{"compound": "ordered Hg₀.₆Zn₀.₄Se", "space_group": "Cm", "method": "PET-OMat-S (machine-learned potential)", "mean atomic volume [A^3/atom]": 27.7}